Q: What does DFT-PBEsol give for MoReTe4 (P-6m2) (external pressure of 3 GPa)?
A: The spin polarisation near the Fermi level is 19.30 % and the largest single-site spin moment (m_max) is 0.390 μ_B.

Q: What does DFT-PBE give for PrVO2S (P4/mmm)?
A: The spin polarisation near the Fermi level is 87.15 % and the largest single-site spin moment (m_max) is 2.155 μ_B.

Task: estimate the DFT-PBEsol result for PdFeCo3Ni3 (P4mm).
Answer: spin polarisation near the Fermi level -70.19 % and largest single-site spin moment (m_max) 2.709 μ_B

Task: estimate the DFT-PBE result for Ru8SiGe3 (P-6m2).
Answer: spin polarisation near the Fermi level -21.57 % and largest single-site spin moment (m_max) 0.921 μ_B

Q: What does DFT-PBE give for cubic SrVO3 (Pm-3m) (remark: doubtful: the k-mesh, or the interpolation on it, may be too coarse)?
A: The spin polarisation near the Fermi level is 15.05 % and the largest single-site spin moment (m_max) is 0.260 μ_B.

Q: What does DFT (LDA) give for WVN2 (P4/mmm) (remark: doubtful)?
A: The spin polarisation near the Fermi level is 4.99 % and the largest single-site spin moment (m_max) is 0.191 μ_B.

Task: estimate the DFT-PBE result for Mn5Si3 (P6_3/mcm) (keeping the Nb5Si3 lattice).
Answer: spin polarisation near the Fermi level -28.66 % and largest single-site spin moment (m_max) 3.212 μ_B

Q: What does DFT-PBEsol give for Sr2ZrRuO6 (I4/m) (under biaxial strain of -3% in the (001) plane)?
A: The spin polarisation near the Fermi level is -91.43 %, the largest single-site spin moment (m_max) is 1.374 μ_B, the E_strained − E_unstrained is 25.66 meV atom⁻¹ and the average of the two in-plane principal stresses (tension taken as positive) is -10.63 GPa.